{"compound": "lithium cadmium indium selenide (LiCdInSe3)", "space_group": "#8", "method": "MACE-MPA-0 (machine-learned potential)", "VRH shear modulus G [GPa]": 14.01, "E_VRH [GPa]": 36.68, "ν_VRH": 0.309, "polycrystalline longitudinal elastic wave velocity v_l [km/s]": 3.294, "v_t (polycrystal) [km/s]": 1.733, "Debye temperature derived from elastic moduli [K]": 190.1}